DFT results

* ordered Co₃Si₀.₅Ge₀.₅ (Fm3̄m, #225): PET-OMat-S (machine-learned potential) shear modulus (VRH average) 57.17 GPa, Hill-averaged Young's modulus 153.5 GPa, ω_max(Γ) of the simulation cell 308.3 cm-1, mixing enthalpy with respect to Pm3̄m Co₃Ge and Pm3̄m Co₃Si 7.485 meV atom⁻¹, νH 0.343, polycrystalline longitudinal sound velocity 5.276 km s⁻¹
* La₂GaSi₂Ge (P6̄m2, #187): DFT (PBEsol) incompressibility 79 GPa